{"compound": "amorphous indium gallium oxide with an atomic In:Ga ratio of 2:1", "system": "O atom (neighbours Ga at 1.84 Å (which has 4 O), Ga at 2.05 Å (5 O), In at 2.21 Å (6 O), In at 2.43 Å (6 O); 2.68 Å from the defect) at an O vacancy (charge 0; the missing O was bonded to 1 In and 2 Ga; nearest metals Ga at 1.5 Å, In at 2.1 Å, Ga at 2.1 Å, In at 3.0 Å and In at 3.5 Å), broadening width 1 eV, energies corrected to reproduce the experimental peak in ZnO", "method": "r2SCAN with half a core hole", "remark": "such values missed their lab check; a learned potential made the glass", "onset of the O K-edge absorption (where the cross-section reaches 0.25 Mb) [eV]": 532.14, "centroid of the O K-edge absorption (over 528 to 548 eV) [eV]": 538.58, "peak energy of the O K-edge absorption (1st of 2 peaks) [eV]": 534.6, "peak energy of the O K-edge absorption (2nd of 2 peaks) [eV]": 540.8}
{"compound": "InGaZnO4 in a low-density amorphous state at 4.75 g/cm³", "system": "O atom (neighbours Ga at 1.83 Å (which has 4 O), Ga at 1.93 Å (5 O), Ga at 1.99 Å (5 O); 2.71 Å from the defect) at an O vacancy (charge +2; the missing O was bonded to 1 In and 2 Ga; nearest metals In at 2.0 Å, Ga at 2.7 Å, Ga at 3.0 Å, Ga at 3.2 Å and Ga at 3.7 Å), broadening width 1 eV, energies corrected to reproduce the experimental peak in ZnO", "method": "r2SCAN with a full core hole", "remark": "such values missed their lab check; a learned potential made the glass; includes a lasting rearrangement of the glass", "onset of the O K-edge absorption (where the cross-section reaches 0.25 Mb) [eV]": 532.15, "centroid of the O K-edge absorption (over 528 to 548 eV) [eV]": 538.88, "peak energy of the O K-edge absorption (1st of 4 peaks) [eV]": 534.9, "peak energy of the O K-edge absorption (2nd of 4 peaks) [eV]": 537.1, "peak energy of the O K-edge absorption (3rd of 4 peaks) [eV]": 540.3, "peak energy of the O K-edge absorption (4th of 4 peaks) [eV]": 544.5}
{"compound": "amorphous Ga-Zn oxide (Ga:Zn = 2:1)", "system": "O atom (neighbours Ga at 1.83 Å (which has 4 O), Ga at 1.84 Å (4 O), Zn at 2.02 Å (4 O)), defect-free, quenched sample 7, 1 eV broadening, energy scale calibrated to ZnO's measured peak", "method": "r2SCAN with a full core hole", "remark": "such values missed their lab check; a learned potential made the glass", "onset of the O K-edge absorption (where the cross-section reaches 0.25 Mb) [eV]": 532.75, "centroid of the O K-edge absorption (over 528 to 548 eV) [eV]": 538.63, "peak energy of the O K-edge absorption (the only peak) [eV]": 535.8}
{"compound": "In-Ga-Zn oxide (amorphous, 2:3:1 metal atomic ratio)", "system": "O atom (neighbours Ga at 1.85 Å (which has 5 O), Ga at 2.02 Å (5 O), In at 2.09 Å (6 O)), defect-free, melt-quenched sample 2, broadened by 1 eV, energy scale aligned to the experimental peak of ZnO", "method": "LAK with a full core hole on r2SCAN geometries", "remark": "such values missed their lab check; a learned potential made the glass", "onset of the O K-edge absorption (where the cross-section reaches 0.25 Mb) [eV]": 531.70, "centroid of the O K-edge absorption (over 528 to 548 eV) [eV]": 538.66, "peak energy of the O K-edge absorption (1st of 4 peaks) [eV]": 533.4, "peak energy of the O K-edge absorption (2nd of 4 peaks) [eV]": 536.3, "peak energy of the O K-edge absorption (3rd of 4 peaks) [eV]": 540.2, "peak energy of the O K-edge absorption (4th of 4 peaks) [eV]": 543.1}
{"compound": "amorphous indium gallium oxide with an atomic In:Ga ratio of 1:5", "system": "O atom (neighbours Ga at 1.86 Å (which has 4 O), Ga at 1.87 Å (4 O), Ga at 2.13 Å (5 O)), defect-free, melt-quenched sample 3, broadened by 1 eV, energy scale aligned to the experimental peak of ZnO", "method": "r2SCAN with half a core hole", "remark": "such values missed their lab check; a learned potential made the glass", "onset of the O K-edge absorption (where the cross-section reaches 0.25 Mb) [eV]": 532.46, "centroid of the O K-edge absorption (over 528 to 548 eV) [eV]": 539.17, "peak energy of the O K-edge absorption (1st of 4 peaks) [eV]": 535.0, "peak energy of the O K-edge absorption (2nd of 4 peaks) [eV]": 536.8, "peak energy of the O K-edge absorption (3rd of 4 peaks) [eV]": 538.5, "peak energy of the O K-edge absorption (4th of 4 peaks) [eV]": 540.0}
{"compound": "amorphous indium gallium oxide with an atomic In:Ga ratio of 1:1", "system": "O atom (neighbours Ga at 1.90 Å (which has 5 O), Ga at 2.00 Å (5 O), In at 2.08 Å (6 O), In at 2.20 Å (6 O)), defect-free, melt-quenched sample 6, broadened by 1 eV, energy scale aligned to the experimental peak of ZnO", "method": "LAK with a full core hole on r2SCAN geometries", "remark": "such values missed their lab check; a learned potential made the glass", "onset of the O K-edge absorption (where the cross-section reaches 0.25 Mb) [eV]": 532.51, "centroid of the O K-edge absorption (over 528 to 548 eV) [eV]": 539.03, "peak energy of the O K-edge absorption (1st of 3 peaks) [eV]": 534.5, "peak energy of the O K-edge absorption (2nd of 3 peaks) [eV]": 541.5, "peak energy of the O K-edge absorption (3rd of 3 peaks) [eV]": 544.4}
{"compound": "amorphous indium zinc oxide with an atomic In:Zn ratio of 1:5", "system": "O atom (neighbours Zn at 1.96 Å (which has 4 O), Zn at 1.97 Å (4 O), In at 2.18 Å (6 O), Zn at 2.35 Å (5 O)), defect-free, melt-quenched sample 6, broadened by 1 eV, energy scale aligned to the experimental peak of ZnO", "method": "r2SCAN with half a core hole", "remark": "such values missed their lab check; a learned potential made the glass", "onset of the O K-edge absorption (where the cross-section reaches 0.25 Mb) [eV]": 531.28, "centroid of the O K-edge absorption (over 528 to 548 eV) [eV]": 538.42, "peak energy of the O K-edge absorption (1st of 3 peaks) [eV]": 533.9, "peak energy of the O K-edge absorption (2nd of 3 peaks) [eV]": 537.0, "peak energy of the O K-edge absorption (3rd of 3 peaks) [eV]": 542.6}
{"compound": "amorphous indium zinc oxide with an atomic In:Zn ratio of 2:1", "system": "O atom (of a hydroxyl; neighbours In at 2.19 Å (which has 6 O), In at 2.22 Å (6 O), In at 2.25 Å (6 O); H at 1.012 Å; 1.01 Å from the defect) at interstitial H (charge +1; as a hydroxyl; nearest metals In at 2.6 Å, In at 2.7 Å, In at 2.8 Å, In at 2.9 Å and In at 3.0 Å), broadening width 1 eV, energies corrected to reproduce the experimental peak in ZnO", "method": "r2SCAN with half a core hole", "remark": "such values missed their lab check; a learned potential made the glass", "onset of the O K-edge absorption (where the cross-section reaches 0.25 Mb) [eV]": 533.19, "centroid of the O K-edge absorption (over 528 to 548 eV) [eV]": 540.19, "peak energy of the O K-edge absorption (1st of 2 peaks) [eV]": 535.3, "peak energy of the O K-edge absorption (2nd of 2 peaks) [eV]": 541.9}
{"compound": "amorphous In-Ga oxide (In:Ga = 1:2)", "system": "O atom (neighbours Ga at 1.86 Å (which has 4 O), Ga at 1.88 Å (4 O), In at 2.10 Å (6 O); 2.23 Å from the defect) at an O vacancy (charge 0; the missing O was bonded to 3 In and 1 Ga; nearest metals In at 1.7 Å, Ga at 2.1 Å, In at 2.3 Å, In at 2.4 Å and Ga at 3.0 Å), 1 eV broadening, energy scale calibrated to ZnO's measured peak", "method": "r2SCAN with a full core hole", "remark": "such values missed their lab check; a learned potential made the glass", "onset of the O K-edge absorption (where the cross-section reaches 0.25 Mb) [eV]": 532.54, "centroid of the O K-edge absorption (over 528 to 548 eV) [eV]": 538.84, "peak energy of the O K-edge absorption (1st of 3 peaks) [eV]": 534.9, "peak energy of the O K-edge absorption (2nd of 3 peaks) [eV]": 538.7, "peak energy of the O K-edge absorption (3rd of 3 peaks) [eV]": 546.2}
{"compound": "In-Ga-Zn oxide (amorphous, 1:4:1 metal atomic ratio)", "system": "O atom (of those within 4 Å) whose 1s level changes most at an O vacancy (charge +2)", "method": "r2SCAN with a full core hole", "remark": "such values missed their lab check; a learned potential made the glass; most sites include a lasting rearrangement of the glass", "onset of the O K-edge absorption (where the cross-section reaches 0.25 Mb, with 1 eV broadening, calibrated to ZnO's measured peak, mean over 34 sites) [eV]": 532.22, "onset of the O K-edge absorption (where the cross-section reaches 0.25 Mb, with 1 eV broadening, calibrated to ZnO's measured peak, lowest of 34 sites) [eV]": 531.31, "onset of the O K-edge absorption (where the cross-section reaches 0.25 Mb, with 1 eV broadening, calibrated to ZnO's measured peak, highest of 34 sites) [eV]": 533.32, "scatter (1σ) of the onset of the O K-edge absorption (over 34 sites) [eV]": 0.55, "onset of the O K-edge absorption (where the cross-section reaches 0.25 Mb, with 1 eV broadening, calibrated to ZnO's measured peak, mean over the 4 sites where it's bonded to 2 Ga and 1 Zn) [eV]": 532.15, "onset of the O K-edge absorption (where the cross-section reaches 0.25 Mb, with 1 eV broadening, calibrated to ZnO's measured peak, mean over the 11 sites where it's bonded to 3 Ga) [eV]": 532.55}
{"compound": "amorphous indium zinc oxide with an atomic In:Zn ratio of 1:3", "system": "O atom (of a hydroxyl; neighbours Zn at 1.99 Å (which has 4 O), Zn at 1.99 Å (4 O), Zn at 1.99 Å (4 O); H at 1.033 Å; 1.03 Å from the defect) at interstitial H (charge +1; as a hydroxyl; nearest metals Zn at 2.4 Å, Zn at 2.4 Å, Zn at 2.5 Å, Zn at 2.5 Å and In at 3.0 Å), broadening width 1 eV, energies corrected to reproduce the experimental peak in ZnO", "method": "LAK with a full core hole on r2SCAN geometries", "remark": "such values missed their lab check; a learned potential made the glass; includes a lasting rearrangement of the glass", "onset of the O K-edge absorption (where the cross-section reaches 0.25 Mb) [eV]": 533.63, "centroid of the O K-edge absorption (over 528 to 548 eV) [eV]": 539.83, "peak energy of the O K-edge absorption (1st of 2 peaks) [eV]": 535.5, "peak energy of the O K-edge absorption (2nd of 2 peaks) [eV]": 540.3}
{"compound": "amorphous indium zinc oxide with an atomic In:Zn ratio of 1:2", "system": "O atom (neighbours Zn at 1.98 Å (which has 4 O), Zn at 2.03 Å (4 O), In at 2.20 Å (5 O), In at 2.24 Å (6 O)), defect-free, melt-quenched sample 6, broadened by 1 eV, energy scale aligned to the experimental peak of ZnO", "method": "r2SCAN with half a core hole", "remark": "such values missed their lab check; a learned potential made the glass", "onset of the O K-edge absorption (where the cross-section reaches 0.25 Mb) [eV]": 531.69, "centroid of the O K-edge absorption (over 528 to 548 eV) [eV]": 538.39, "peak energy of the O K-edge absorption (1st of 4 peaks) [eV]": 533.7, "peak energy of the O K-edge absorption (2nd of 4 peaks) [eV]": 537.1, "peak energy of the O K-edge absorption (3rd of 4 peaks) [eV]": 540.9, "peak energy of the O K-edge absorption (4th of 4 peaks) [eV]": 546.3}
{"compound": "In-Ga-Zn oxide (amorphous, 1:3:6 metal atomic ratio)", "system": "O atom (neighbours Zn at 1.94 Å (which has 4 O), Zn at 1.96 Å (4 O), Zn at 1.97 Å (4 O), In at 2.36 Å (6 O)), defect-free, melt-quenched sample 8, broadened by 1 eV, energy scale aligned to the experimental peak of ZnO", "method": "r2SCAN with a full core hole", "remark": "such values missed their lab check; a learned potential made the glass", "onset of the O K-edge absorption (where the cross-section reaches 0.25 Mb) [eV]": 531.91, "centroid of the O K-edge absorption (over 528 to 548 eV) [eV]": 538.55, "peak energy of the O K-edge absorption (1st of 4 peaks) [eV]": 533.9, "peak energy of the O K-edge absorption (2nd of 4 peaks) [eV]": 535.3, "peak energy of the O K-edge absorption (3rd of 4 peaks) [eV]": 538.6, "peak energy of the O K-edge absorption (4th of 4 peaks) [eV]": 544.5}
{"compound": "amorphous In-Ga-Zn oxide (In:Ga:Zn = 2:1:3)", "system": "O atom (neighbours Zn at 2.00 Å (which has 4 O), Zn at 2.02 Å (4 O), Zn at 2.07 Å (4 O), In at 2.12 Å (4 O); 2.32 Å from the defect) at an O vacancy (charge +2; the missing O was bonded to 2 In and 1 Zn; nearest metals Zn at 2.1 Å, In at 2.4 Å, In at 2.8 Å, Zn at 3.1 Å and Zn at 3.1 Å), 1 eV broadening, energy scale calibrated to ZnO's measured peak", "method": "LAK with a full core hole on r2SCAN geometries", "remark": "such values missed their lab check; a learned potential made the glass; includes a lasting rearrangement of the glass", "onset of the O K-edge absorption (where the cross-section reaches 0.25 Mb) [eV]": 531.80, "centroid of the O K-edge absorption (over 528 to 548 eV) [eV]": 538.03, "peak energy of the O K-edge absorption (1st of 3 peaks) [eV]": 535.1, "peak energy of the O K-edge absorption (2nd of 3 peaks) [eV]": 537.2, "peak energy of the O K-edge absorption (3rd of 3 peaks) [eV]": 542.9}
{"compound": "In-Ga-Zn oxide (amorphous, 4:2:3 metal atomic ratio)", "system": "O atom (neighbours Zn at 1.91 Å (which has 4 O), Zn at 1.94 Å (4 O), In at 2.01 Å (5 O); 3.25 Å from the defect) at an O vacancy (charge +2; the missing O was bonded to 1 In, 1 Ga and 1 Zn; nearest metals Zn at 2.2 Å, In at 2.2 Å, Ga at 2.3 Å, Zn at 3.3 Å and In at 3.4 Å), broadening width 1 eV, energies corrected to reproduce the experimental peak in ZnO", "method": "r2SCAN with a full core hole", "remark": "such values missed their lab check; a learned potential made the glass", "onset of the O K-edge absorption (where the cross-section reaches 0.25 Mb) [eV]": 531.02, "centroid of the O K-edge absorption (over 528 to 548 eV) [eV]": 538.34, "peak energy of the O K-edge absorption (1st of 3 peaks) [eV]": 534.2, "peak energy of the O K-edge absorption (2nd of 3 peaks) [eV]": 537.1, "peak energy of the O K-edge absorption (3rd of 3 peaks) [eV]": 539.7}
{"compound": "amorphous indium gallium oxide with an atomic In:Ga ratio of 3:1", "system": "O atom (neighbours Ga at 1.90 Å (which has 6 O), In at 2.11 Å (5 O), In at 2.18 Å (6 O)), defect-free, melt-quenched sample 7, broadened by 1 eV, energy scale aligned to the experimental peak of ZnO", "method": "r2SCAN with half a core hole", "remark": "such values missed their lab check; a learned potential made the glass", "onset of the O K-edge absorption (where the cross-section reaches 0.25 Mb) [eV]": 531.40, "centroid of the O K-edge absorption (over 528 to 548 eV) [eV]": 538.57, "peak energy of the O K-edge absorption (1st of 3 peaks) [eV]": 533.3, "peak energy of the O K-edge absorption (2nd of 3 peaks) [eV]": 538.6, "peak energy of the O K-edge absorption (3rd of 3 peaks) [eV]": 540.6}
{"compound": "amorphous gallium zinc oxide with an atomic Ga:Zn ratio of 5:1", "system": "O atom (neighbours Ga at 1.87 Å (which has 5 O), Ga at 1.93 Å (5 O), Ga at 1.95 Å (5 O)), defect-free, melt-quenched sample 3, broadened by 1 eV, energy scale aligned to the experimental peak of ZnO", "method": "r2SCAN with half a core hole", "remark": "such values missed their lab check; a learned potential made the glass", "onset of the O K-edge absorption (where the cross-section reaches 0.25 Mb) [eV]": 532.67, "centroid of the O K-edge absorption (over 528 to 548 eV) [eV]": 539.39, "peak energy of the O K-edge absorption (1st of 5 peaks) [eV]": 534.4, "peak energy of the O K-edge absorption (2nd of 5 peaks) [eV]": 538.0, "peak energy of the O K-edge absorption (3rd of 5 peaks) [eV]": 540.1, "peak energy of the O K-edge absorption (4th of 5 peaks) [eV]": 542.2}
{"compound": "amorphous In-Ga-Zn oxide (In:Ga:Zn = 3:1:2)", "system": "O atom (neighbours Ga at 1.89 Å (which has 4 O), Zn at 1.95 Å (4 O), Ga at 1.95 Å (5 O); 2.87 Å from the defect) at an O vacancy (charge +2; the missing O was bonded to 1 In, 1 Ga and 2 Zn; nearest metals Zn at 2.6 Å, Zn at 2.9 Å, Ga at 3.1 Å, In at 3.1 Å and In at 3.4 Å), 1 eV broadening, energy scale calibrated to ZnO's measured peak", "method": "r2SCAN with half a core hole", "remark": "such values missed their lab check; a learned potential made the glass; includes a lasting rearrangement of the glass", "onset of the O K-edge absorption (where the cross-section reaches 0.25 Mb) [eV]": 532.36, "centroid of the O K-edge absorption (over 528 to 548 eV) [eV]": 538.84, "peak energy of the O K-edge absorption (1st of 2 peaks) [eV]": 535.1, "peak energy of the O K-edge absorption (2nd of 2 peaks) [eV]": 545.2}
{"compound": "amorphous Ga-Zn oxide (Ga:Zn = 1:5)", "system": "O atom (neighbours Ga at 1.89 Å (which has 4 O), Zn at 1.96 Å (4 O), Zn at 2.08 Å (5 O), Zn at 2.23 Å (4 O)), defect-free, quenched sample 3, 1 eV broadening, energy scale calibrated to ZnO's measured peak", "method": "r2SCAN with half a core hole", "remark": "such values missed their lab check; a learned potential made the glass", "onset of the O K-edge absorption (where the cross-section reaches 0.25 Mb) [eV]": 532.38, "centroid of the O K-edge absorption (over 528 to 548 eV) [eV]": 538.61, "peak energy of the O K-edge absorption (1st of 4 peaks) [eV]": 535.5, "peak energy of the O K-edge absorption (2nd of 4 peaks) [eV]": 536.8, "peak energy of the O K-edge absorption (3rd of 4 peaks) [eV]": 541.7, "peak energy of the O K-edge absorption (4th of 4 peaks) [eV]": 544.8}
{"compound": "In-Ga-Zn oxide (amorphous, 2:1:1 metal atomic ratio)", "system": "O atom (neighbours Ga at 1.93 Å (which has 5 O), Zn at 1.98 Å (4 O), In at 2.25 Å (5 O), In at 2.37 Å (5 O); 2.55 Å from the defect) at an O vacancy (charge 0; the missing O was bonded to 1 In, 1 Ga and 1 Zn; nearest metals Ga at 1.4 Å, In at 1.8 Å, Zn at 2.0 Å, In at 3.6 Å and In at 3.8 Å), broadening width 1 eV, energies corrected to reproduce the experimental peak in ZnO", "method": "r2SCAN with half a core hole", "remark": "such values missed their lab check; a learned potential made the glass", "onset of the O K-edge absorption (where the cross-section reaches 0.25 Mb) [eV]": 531.33, "centroid of the O K-edge absorption (over 528 to 548 eV) [eV]": 538.68, "peak energy of the O K-edge absorption (1st of 3 peaks) [eV]": 533.4, "peak energy of the O K-edge absorption (2nd of 3 peaks) [eV]": 536.6, "peak energy of the O K-edge absorption (3rd of 3 peaks) [eV]": 540.0}
{"compound": "amorphous Ga-Zn oxide (Ga:Zn = 1:2)", "system": "O atom (neighbours Ga at 1.88 Å (which has 4 O), Zn at 1.97 Å (4 O), Zn at 2.02 Å (4 O), Zn at 2.42 Å (5 O)), defect-free, quenched sample 7, 1 eV broadening, energy scale calibrated to ZnO's measured peak", "method": "r2SCAN with half a core hole", "remark": "such values missed their lab check; a learned potential made the glass", "onset of the O K-edge absorption (where the cross-section reaches 0.25 Mb) [eV]": 531.93, "centroid of the O K-edge absorption (over 528 to 548 eV) [eV]": 538.73, "peak energy of the O K-edge absorption (1st of 4 peaks) [eV]": 534.3, "peak energy of the O K-edge absorption (2nd of 4 peaks) [eV]": 536.5, "peak energy of the O K-edge absorption (3rd of 4 peaks) [eV]": 540.5, "peak energy of the O K-edge absorption (4th of 4 peaks) [eV]": 542.8}
{"compound": "amorphous indium zinc oxide with an atomic In:Zn ratio of 5:1", "system": "O atom (neighbours In at 2.06 Å (which has 5 O), In at 2.07 Å (6 O), In at 2.15 Å (6 O)), defect-free, melt-quenched sample 7, broadened by 1 eV, energy scale aligned to the experimental peak of ZnO", "method": "r2SCAN with a full core hole", "remark": "such values missed their lab check; a learned potential made the glass", "onset of the O K-edge absorption (where the cross-section reaches 0.25 Mb) [eV]": 531.37, "centroid of the O K-edge absorption (over 528 to 548 eV) [eV]": 538.29, "peak energy of the O K-edge absorption (1st of 3 peaks) [eV]": 533.3, "peak energy of the O K-edge absorption (2nd of 3 peaks) [eV]": 536.7, "peak energy of the O K-edge absorption (3rd of 3 peaks) [eV]": 540.1}
{"compound": "amorphous indium zinc oxide with an atomic In:Zn ratio of 1:1", "system": "O atom (neighbours Zn at 1.95 Å (which has 4 O), In at 2.10 Å (6 O), In at 2.12 Å (6 O), Zn at 2.34 Å (5 O)), defect-free, melt-quenched sample 5, broadened by 1 eV, energy scale aligned to the experimental peak of ZnO", "method": "LAK with a full core hole on r2SCAN geometries", "remark": "such values missed their lab check; a learned potential made the glass", "onset of the O K-edge absorption (where the cross-section reaches 0.25 Mb) [eV]": 531.69, "centroid of the O K-edge absorption (over 528 to 548 eV) [eV]": 538.10, "peak energy of the O K-edge absorption (1st of 3 peaks) [eV]": 533.9, "peak energy of the O K-edge absorption (2nd of 3 peaks) [eV]": 538.0, "peak energy of the O K-edge absorption (3rd of 3 peaks) [eV]": 540.5}
{"compound": "amorphous In-Ga-Zn oxide (In:Ga:Zn = 4:1:1)", "system": "O atom (neighbours In at 2.15 Å (which has 6 O), In at 2.18 Å (6 O), Zn at 2.20 Å (5 O), In at 2.24 Å (6 O)), defect-free, quenched sample 6, 1 eV broadening, energy scale calibrated to ZnO's measured peak", "method": "r2SCAN with a full core hole", "remark": "such values missed their lab check; a learned potential made the glass", "onset of the O K-edge absorption (where the cross-section reaches 0.25 Mb) [eV]": 531.95, "centroid of the O K-edge absorption (over 528 to 548 eV) [eV]": 537.85, "peak energy of the O K-edge absorption (1st of 2 peaks) [eV]": 533.9, "peak energy of the O K-edge absorption (2nd of 2 peaks) [eV]": 538.0}